First-principles data

When a bilayer of WSSe (Se-W-S from the bottom) on MoSSe (Se-Mo-S from the bottom) in AbA CaC stacking (sites lettered from the bottom, anions in capitals, strained to a common lattice) is calculated with r²SCAN+rVV10 (remark: not checked against measurements), the energy measured from that of the AbA BcB registry is -6.68 meV per unit cell, the interlayer gap Δz between the interfacial atomic planes is 3.163 Å, the electrostatic potential offset between vacuum plateaus (top minus bottom) is -1287.2 mV, the wavenumber of the rigid-layer shear mode is 17.9 cm^-1, the rigid-layer compressional mode frequency is 29.7 cm^-1 and the electron transfer from the bottom layer to the top layer is -5.32 ×10¹² cm⁻².

When a parallel bilayer of WS2 midway between AbA BcB and AbA CaC stacking (at +1% biaxial strain, sites lettered from the bottom, anions in capitals) is calculated with r²SCAN+rVV10 (remark: not checked against measurements), the energy measured from that of the AbA BcB registry is 14.36 meV per unit cell and the interlayer gap Δz between the interfacial atomic planes is 3.230 Å.

We ran RPA@PBEsol on r²SCAN+rVV10 geometries on a bilayer of WSSe (Se-W-S from the bottom) on MoSe2 midway between AbA BcB and AbA CaC stacking (registry given bottom first, anions in caps, strained to a shared lattice constant a) (remark: not checked against measurements; sensitive to the layer spacing, which this method didn't relax) and found that its energy measured from that of the AbA BcB registry is 13.87 meV per unit cell.

We ran LDA on an AbA AbA-stacked MoS2 bilayer at 0° twist (anion positions in capital letters, lowest atomic plane first) (remark: not checked against measurements) and found that its energy measured from that of the AbA BcB registry is 69.71 meV per unit cell and its interlayer gap Δz between the interfacial atomic planes is 3.658 Å.

When a bilayer of MoSSe (S-Mo-Se from the bottom) in AbA AbA stacking (anion positions in capital letters, lowest atomic plane first) is calculated with HSE06-D3(BJ) on r²SCAN+rVV10 geometries (remark: not checked against measurements; sensitive to the layer spacing, which this method didn't relax), the energy measured from that of the AbA BcB registry is 131.81 meV per unit cell.

When a parallel bilayer of H-MoTe2 in AbA AbA stacking (biaxial strain ε = +4%, site order: bottom to top, uppercase = anion) is calculated with rev-vdW-DF2 (remark: not checked against measurements; sensitive to the choice of valence shells), the energy measured from that of the AbA BcB registry is 110.62 meV per unit cell and the interlayer gap Δz between the interfacial atomic planes is 4.161 Å.

When an AbA AbA-stacked WSe2 bilayer at 0° twist (biaxial strain ε = -2%, site order: bottom to top, uppercase = anion) is calculated with rev-vdW-DF2 (remark: not checked against measurements; sensitive to the choice of valence shells), the energy measured from that of the AbA BcB registry is 67.57 meV per unit cell and the interlayer gap Δz between the interfacial atomic planes is 3.788 Å.